First-principles data

compound; space group; case; theory; result
SrAl2Si2; P-3m1; at 1 GPa; PBEsol; near-Fermi-level density of states (DOS, window half-width ≈ 0.2 eV) 0.151 states/eV per atom
PdCo5Ge2Si; #38; on the lattice of Pt5PdGe2Si; PBE; "near-Fermi-level density of states (DOS, window half-width ≈ 0.2 eV) 1.075 states/eV per atom; spin polarisation near the Fermi level -73.75 %; maximum local spin moment 1.405 μ_B"
ZrHf2C3; #164; -; LAK; near-Fermi-level density of states (DOS, window half-width ≈ 0.2 eV) 0.112 states/eV per atom
GaCuSeTe; #156; -; LDA; near-Fermi-level density of states (DOS, window half-width ≈ 0.2 eV) 0.539 states/eV per atom